DFT results

r2SCAN+rVV10 predicts that the reaction MoO2Br2 → MoO2Br* + Br* at a full inhibitor layer of bis(dimethylamino)dimethylsilane (bound by SiMe2(NMe2)2 → SiC6H17N2* + ½ H2; 2.0 per nm²), less one molecule per cell, on clean (110) facet of Mo (1.54 nm² cell) (remark: an unconfirmed saddle) has a Bader charge on the reacting Br atom in the transition state of -0.58 e.

r2SCAN+rVV10 predicts that the etch step *AgBr + *Br → AgBr2(g) (the Ag is an adatom, and takes Br from the terrace) on Ag(111) with a terrace Br coverage of 3.5 nm⁻² (1.15 nm² cell) has a Bader charge on the reacting Br atom in the transition state of -0.46 e.